DFT results

formula, space group, case, theory, remark, result
bare Cu(111) slab, -, "reaction Ru(EtCp)2 → Ru(EtCp)* + EtCp* (Ru(EtCp)2 = bis(ethylcyclopentadienyl)ruthenium) at a full inhibitor layer of iodoethane (bound by EtI → C2H5* + I*; 2.7 per nm²), less one molecule per cell,, 1.48 nm² cell", optB88-vdW//r2SCAN+rVV10, "not checked against measurements; an unconfirmed saddle; the inhibitors move aside, over an unknown barrier", "ΔETS (vs. separated reactants) 1.18 eV; reaction barrier from the adsorbed state 2.42 eV; shift of the transition-state energy by the inhibitor, inhibited less uninhibited surface, each at its best site 1.41 eV"
clean W(110) compared with amorphous SiO₂ with an OH density of 4.1 nm⁻², -, "initial uptake of trichloro(cyclopentadienyl)hafnium after the inhibitor acetylacetone (enol) (100 Pa; a layer with a one-molecule gap in each cell wherever it stays), precursor at 10 Pa", transition-state theory on optB88-vdW//r2SCAN+rVV10 (no better than guessing on published processes), "r2SCAN+rVV10 missed its lab check on sticking probabilities; first steps on ideal surfaces, not a film's selectivity; one patch of a glass that a learned potential made; the limits are for a further step that takes 1 s or no time; the slab has a lower form; this approach missed its lab check on selectivity; uptake on SiO2 may be too low; uptake on W(110) may be too high", "lower limit of log10 of the uptake-rate ratio W(110)/SiO₂ at 350 °C -1.7; upper limit of the common logarithm of the uptake rate on W(110) divided by that on SiO₂, 350 °C 1.8"
the gas-phase dissociative electron attachment e⁻ + SnCl(NMe2) → SnCl⁻ + NMe2, -, -, PBE0-D3(BJ)//ωB97X-D3(BJ), not checked against measurements, thermodynamic threshold energy at 0 K 1.29 eV
carbon occupying interstitial sites at the (101) twin boundary of MnP-structured NiSi, -, 1.98 solute atoms per nm², PBEsol + Landauer transport, the same calculation in r2SCAN missed its lab check on pure metals' clean boundaries; a lower structure may exist; the solute changed the boundary's structure; may not be converged, excess specific resistance relative to the clean boundary -0.1 fΩ m²; AR 1.51 fΩ m²; mean reflection coefficient for electrons 48.8 %; Landauer conductance divided by cross-sectional area 0.3238 ×10¹⁵ S/m²
α-quartz SiO2, P3221, "P on Si's site next to P on Si's site, charge +1, spin 1/2, about C1 symmetry, nucleus: O with 1 P at 1.60 Å and 1 Si at 1.64 Å, 1.6 Å from the atom with the most spin", HSE, this charge is never the stable one, ¹⁷O A-tensor eigenvalue of smallest magnitude -77.6 MHz; ¹⁷O principal hyperfine coupling constant (middle by magnitude) -79.6 MHz; ¹⁷O principal hyperfine coupling constant (largest in magnitude) -157 MHz; core-polarization contribution to the ¹⁷O isotropic hyperfine coupling constant 19.6 MHz
gas-phase reaction GeCl3(NEtMe) → GeCl3(NHMe) + C2H4, -, -, transition-state theory on ωB97M-V//PBE0-D3(BJ), not checked against measurements, log10 of the high-pressure-limit rate constant in s⁻¹ at 200 °C -20.4; log10 of the high-pressure-limit rate constant in s⁻¹ at 300 °C -14.5; log10 of the high-pressure-limit rate constant in s⁻¹ at 400 °C -10.3
In₂O₃ (amorphous), -, "O atom (bonded to 4 In; to 3 In without the defect; 3.78 Å from the defect) at an O vacancy (charge +2; the missing O was bonded to 4 In; nearest metals In at 2.2 Å, In at 2.3 Å, In at 2.3 Å, In at 2.7 Å and In at 3.6 Å)", HSE06 on r2SCAN geometries, such values missed their lab check; a learned potential made the glass; includes a lasting rearrangement of the glass, ¹⁷O quadrupole coupling constant (C_Q) 2.41 MHz
zincblende Si₀.₅Ge₀.₅, -, "Cu at an interstitial site (Cuᵢ), an ordered alloy, charge 0, spin 1/2, about Td symmetry, nucleus: Si with 4 Ge at 2.41 to 2.44 Å and 1 Cu at 2.45 Å, 2.45 Å from the atom with the most spin, mean of 4 alike", PBEsol on HSE06 geometries, probably depends on the cell's size, net spin within the atom's Voronoi cell 0.019 electrons
"splitting of SiH₃SiHSiH₃* into SiH₃SiH* and SiH₃* on the silicon-terminated (021) face of ZrSi₂ (c the shortest axis, b the longest)", -, -, harmonic transition-state theory on RPBE//rev-vdW-DF2, an earlier saddle may be higher, log10 of the rate constant of the forward reaction in s⁻¹ at 200 °C 7.7; log10 of the rate constant of the forward reaction in s⁻¹ at 300 °C 8.6; log10 of the rate constant of the forward reaction in s⁻¹ at 400 °C 9.2
GaInO₄Zn, "P2/m, #10", "Li–vacancy defect pair (Li_Zn–Vac_In), with its cations ordered, on the In site with 6 O neighbours at a mean 2.19 Å, net spin 3 μB at charge +1 and 2 μB at charge 0", HSE, the same atoms are lower as another defect; from an extrapolated curve; such values missed their lab check, "reorganization energy in charge state +1, from the optimized geometry of charge state 0 0.82 eV; Huang–Rhys factor on the q = +1 potential energy surface, starting from the q = 0 structure 25"
transition structure for formation of SiHClI₂ and SiH₃Cl via gas-phase ligand exchange of SiH₂I₂ with SiH₂Cl₂, -, singlet path, ωB97X-D3(BJ), -, magnitude of ν_imag 146 cm-1; Si···Si separation in the additional bonding interaction between the two reactants 2.87 Å; MBO of the additional inter-reactant Si–Si bond 0.20; Hirshfeld group charge Q of the atoms originating from the first reactant 0.07 e
Cu₂Sn₂Y, "P4/nmm, #129", r2SCAN structure, r2SCAN + Boltzmann transport with a constant relaxation time, this method missed its lab check on Hall coefficients for a constant mean free path, "ordinary RH at 295 K (H ∥ a, low-field limit, negative if electron-like) 1.30 ×10⁻¹⁰ m³/C; initial slope dρ_H/dB of the ordinary Hall resistivity at 295 K for B ∥ c (negative if electron-like) 1.45 ×10⁻¹⁰ m³/C; low-field ordinary Hall constant at 295 K, averaged over field directions (positive if hole-like) 1.35 ×10⁻¹⁰ m³/C"
HfSi, "Pnma, #62", "randomly located silicon vacancy defects (V_Si), 6.2 per 100 lattice sites, or 12% of the Si sites, atoms at rest, averaged over directions", PBEsol + Kubo-Greenwood, "not checked against measurements; spin-orbit coupling, which is left out, would probably raise it", residual (zero-temperature) resistivity 147 μΩ·cm; concentration-normalised residual resistivity of the defects 24 μΩ cm per % of sites
decomposition of surface-bound Ti(CH₃)₂Cl₂ to surface-bound Ti(CH₃)Cl₂ and CH₃ on aluminum-terminated Al₃Ti(110), -, -, rev-vdW-DF2, this method puts whole depositions too far uphill, ΔrE for separately adsorbed species 0.32 eV
"(3-aminopropyl)triethoxysilane adsorbed on hydroxylated α-Al2O3(0001), with 15.3 bridging OH per nm²", -, "coverage 0.73 per nm², intact", HSE06-D3//r2SCAN+rVV10, not checked against measurements, ΔE_ads (negative means binding) -1.53 eV
the reaction CH2NH* → CHNH* + H* on Sc/Si-terminated ScSi(010) (axes c < a < b), -, -, harmonic transition-state theory on optB88-vdW//rev-vdW-DF2, the same calculation in rev-vdW-DF2 missed its lab check on barriers, log10 of the rate constant of the forward reaction in s⁻¹ at 200 °C 6.6; log10 of the rate constant of the forward reaction in s⁻¹ at 300 °C 7.8; log10 of the rate constant of the forward reaction in s⁻¹ at 400 °C 8.6; base-10 logarithm of the per-site reverse rate constant in s⁻¹ at 300 °C and unit coverages 6.8; log10 of the reactive sticking coefficient at 300 °C 0.0
4H-SiC(112̄0)/SiO₂ interface structure, -, O atom (bonded to 2 Si at 1.65 to 1.68 Å with an angle of 121°; 4.9 Å from the defect's centre; 0.7 Å into the amorphous SiO2 from the interface) at an O vacancy (charge 0; 0.6 Å into the amorphous SiO2 from the interface) in a stack, HSE06 ΔSCF, atoms' shifts narrowly missed their lab check; one small model of the interface, O 1s core-level shift relative to the same atom in the defect-free structure 0.00 eV
a-InGaZnO (In:Ga:Zn = 2:1:1), -, "O atom (bonded to 3 In and 1 Ga at 2.05 to 2.31 Å), defect-free, quenched sample 1", r²SCAN, such values missed their lab check; a learned potential made the glass, ¹⁷O quadrupole coupling constant (C_Q) -2.65 MHz; electric field gradient asymmetry parameter 0.85
the aqueous cleavage of the Si-Ge bond of Si(GeH3)(OH)2-GeH3 (a cluster model of SiGe) by HF with H3O⁺, -, "3 further explicit waters, etchant at 1 mol/L, its parts already together, associative path", ωB97M-V/SMD//B3LYP-D4, this method missed its lab check; the change with temperature is unreliable; ωB97M-V's barriers for Ge and SiGe are far above those from measured etch rates, largest free energy barrier at 80 °C measured from the reactants or any preceding minimum 80.7 kJ/mol; log10 of the pseudo-first-order Eyring rate constant per bond in s⁻¹ at 80 °C and 1 mol/L preassociated etchant 0.9
TiO₂ in the rutile structure, -, "(001) film at +1% biaxial strain, space group I212121, the ideal rutile cell's axes a ≤ b, single domain at 0 K and fixed strain", r2SCAN+rVV10 with PBEsol's Born charges and ε∞, this method missed its lab check; its symmetry isn't settled; undoped rutile TiO2 comes out much too soft, isotropic average of the static dielectric tensor 288; static k value in the film thickness direction 407; static relative permittivity along the a axis 228; static κ along the b axis 228; zero-frequency relative permittivity for E ∥ c 407
a free-standing (100) film of 8 cation layers cut from tetragonal (P42/nmc) HfO2, -, "indexed on a 3.6 × 3.6 × 5.2 Å cell, with 1 × (O replaced by 2 F) on each face per 37 Å² cell", r2SCAN+rVV10, not checked against measurements; it may have no barrier to the lower form; only metastable, percent change in the distance between cation planes 1 and 2 with respect to the bulk (counting from the side with the higher vacuum level) -9.0 %; percent change in the distance between cation planes 2 and 3 with respect to the bulk (counting from the side with the higher vacuum level) 4.5 %; percent change in the distance between cation planes 3 and 4 with respect to the bulk (counting from the side with the higher vacuum level) -2.0 %; percent change in the distance between cation planes 4 and 5 with respect to the bulk (counting from the side with the higher vacuum level) 4.4 %; percent change in the distance between cation planes 5 and 6 with respect to the bulk (counting from the side with the higher vacuum level) -7.3 %; percent change in the distance between cation planes 6 and 7 with respect to the bulk (counting from the side with the higher vacuum level) 17.1 %
amorphous In-Zn-O with In:Zn = 5:1, -, "In atom (bonded to 5 O at 2.08 to 2.24 Å) (the higher in coupling of 2 such), defect-free, quenched sample 2", HSE06 on r2SCAN geometries, "such values missed their lab check, which had only other elements; a learned potential made the glass", ¹¹⁵In nuclear quadrupole coupling constant (C_Q) 302 MHz
"Pca2₁ Hf₀.₅Zr₀.₅O₂ with 12.5% Y on cation sites, compensated by vacancies on 3.12% of O sites", -, "(111) film at +2% biaxial strain, one quasi-random Hf14Zr14Y4O62 cell, single domain, axis 1 the long one and 3 along the polarization as counted from fluorite", GGA-PBEsol, not checked against measurements; the polar phase is strongly distorted, stress-form piezoelectric constant (e33) -0.32 C m⁻²; stress-form piezoelectric constant (e31) -0.95 C m⁻²; stress-form piezoelectric constant (e32) -1.37 C m⁻²; stress-form piezoelectric constant (e15) 0.10 C m⁻²; stress-form piezoelectric constant (e24) 0.95 C m⁻²
Si(001)-(2×1):Cl, -, "reaction SiH4(g) + Cl* → SiH3* + HCl(g) (exchange with a surface group; the two bonds swap partners) at a surface Si atom, 2.36 nm² cell", r2SCAN+rVV10, not checked against measurements; other bonds change too, energy barrier measured from the adsorbed state 1.89 eV; relative energy of the transition state (zero = separated reactants) 1.78 eV; ΔE‡_rev (adsorbed products) 1.07 eV
a Si dangling bond (backed by two Si and one O) near the interface of Hf0.5Zr0.5O2/SiO2 on Si(001), -, "0.5 Å into the Si from interface 4, the lower (001) face of Si against SiO2", TASK, one site in one model; one charge is only metastable; the same calculation in HSE06 failed its lab check, Fermi energy relative to the Si VBM at which charge states +1 and 0 are equally stable -0.18 eV
As₄MgRh₆, "P6̄m2, #187", r2SCAN structure, LAK + Boltzmann transport with a constant relaxation time, the same calculation in r2SCAN missed its lab check on Hall coefficients for a constant mean free path, "ordinary RH at 295 K (H ∥ a, low-field limit, negative if electron-like) 0.541 ×10⁻¹⁰ m³/C; initial slope dρ_H/dB of the ordinary Hall resistivity at 295 K for B ∥ c (negative if electron-like) 3.28 ×10⁻¹⁰ m³/C; low-field ordinary Hall constant at 295 K, averaged over field directions (positive if hole-like) 1.46 ×10⁻¹⁰ m³/C"
ZB AsGa, -, "P on the Ga site (P_Ga), charge +2", HSE06 (partly with r2SCAN force constants) + T-matrix, not checked against measurements; the defect's scattering is probably a little low; a weak resonance can come from the cell's size, frequency of resonant phonon scattering 3.6 THz
process ReF₄(g) + e⁻ → ReF₃(g) + F⁺(g) + 2e⁻, -, -, PBE0-D3(BJ)//ωB97X-D3(BJ), not checked against measurements, thermodynamic threshold energy at 0 K 22.10 eV
"SnO₂(110) (rutile, clean surface)", -, "Cl atom (in Cl3Hf; bonded to Hf) of the adsorbed product of the step HfCl4 → HfCl3* + Cl*, coverage 0.78 per nm²", r2SCAN+rVV10, the product may have lower forms, bonded Cl–Hf distance 2.30 Å; vertical offset Δz from the highest non-H atom of the pre-adsorption surface 3.2 Å
wurtzite-type Ga₀.₆₇Sc₀.₃₃N(0001) capacitor with Ta-terminated TaN(111) electrodes at zero bias, -, "8 cation planes thick, ordered alloy with zigzag chains of the rarer cation, rock-salt TaN strained to fit the film, single domain, planes counted from the interface that the polarization points away from", r2SCAN+rVV10, not checked against measurements; the electrode is strained by up to 6.5%; an interface reacted, "layer-projected DOS at the Fermi energy, cation layer 7 0.048 per eV per cation; layer-projected DOS at the Fermi energy, cation layer 8 0.16 per eV per cation"
the reaction CH2CH2CH2C* → CHCH2CH2C* + H* on Ir(211), -, -, optB88-vdW//rev-vdW-DF2, not checked against measurements, ΔrE for separately adsorbed species -0.38 eV
one Nb atom on free-standing monolayer GaS with one S vacancy in the upper face, -, at the transition state for passing through, r2SCAN+rVV10, -, "vertical displacement from the sheet midplane, upward positive -1.49 Å; Bader effective charge of Nb, positive for electron loss 1.17 e; Hirshfeld magnetic moment of Nb 0.56 μB; net spin magnetization 1 μB; shortest Nb–S interatomic distance 2.29 Å; shortest Nb–Ga interatomic distance 2.37 Å"